Computed values

Compound	Space group	System	Functional	Result
HfPdSi₂	#26	(010) slab, slab thickness = 13.9 Å	DFT-PBEsol	workfunction 3.38 eV
Rb₂Se₅	#12	(010) slab, slab thickness = 17.0 Å	DFT-r2SCAN	theoretical min. direct gap 1.050 eV
Cs₂SnBr₄I₂	#139	(100) slab, slab thickness = 4.0 Å	DFT-HSE06	surface energy 0.08 J/m²
TaW₂S₄Se₂	-	ultrathin sheet	optB86b-vdW	density of states within about 0.4 eV of the Fermi energy 0.344 states/eV per atom